Calculated properties

Compound	Symmetry	Method	Remark	Result
monoclinic Ru2RhNi	P2/m	r²SCAN	-	formation energy 0.16 eV/atom
Ti2Rh	I4/mmm	PET-OMAD-S (machine-learned potential)	without LO-TO splitting	highest phonon wavenumber at q = 0 (without LO–TO splitting) 332 1/cm